First-principles data

monoclinic La$_4$SbP$_2$S (P2/m, #10) by r2SCAN => energy of formation -1.91 eV per atom
Y8C2BiPb3 (Amm2) by PET-OMat-S (machine-learned potential) => energy of formation -0.64 eV per atom
Mn5FeAu2N2 (I4/mmm) by PET-OMat-S (machine-learned potential) => shear modulus (Hill average) 56.63 GPa, Young's modulus (Hill average) 149.3 GPa, elastic constant C11 233.1 GPa, elastic constant C12 103.2 GPa, elastic constant C13 95.68 GPa, elastic constant C33 188.0 GPa
orthorhombic W$_4$IrPtNi$_2$Al$_8$ (Fmm2, #42) by MACE-MPA-0 (machine-learned potential) (remark: doubtful: it relaxed to a cell whose proportions differ from the given one's by over 8%) => volume 14.1 Å³ per atom
Ni5Al4Ge (P4/mmm) by PBEsol (remark: without LO-TO splitting) => top optical phonon 375 cm⁻¹
trigonal InMnVF$_6$ (indium manganese vanadium fluoride) (P312, #149), -3.6% uniaxial strain along [11-20] by LDA => theoretical band gap 0.00 eV
monoclinic CoFCl (P2$_1$/m, #11), spins up-down-up-down by B3PW91 => largest spin moment on one atom 2.658 μB, energy relative to the parallel start -7.203 meV per Co atom
SnSiC4N8 (P-43m) by r2SCAN+D3(BJ) => theoretical smallest direct gap 4.375 eV